When trigonal AlTi₂Sr₃O₉ (P3̄m1) is calculated with BEEF-vdW, the density of states within about 0.4 eV of the Fermi energy is 0.389 states/eV per atom.